When a substrate-free HfO2 film 8 cation layers thick, cut parallel to the (100) plane of the tetragonal P42/nmc crystal (indexed on a 3.6 × 3.6 × 5.2 Å cell, with 1 × (O replaced by 2 Cl) on each face per 37 Å² cell) is calculated with LDA on r2SCAN+rVV10 geometries (remark: not checked against measurements; it may have no barrier to the lower form; rough, as the bare film leaves this phase; only metastable), the energy change from the bare film (per O replaced by 2 Cl, taking up HCl and giving off H2O, negative if favorable) is -1.930 eV.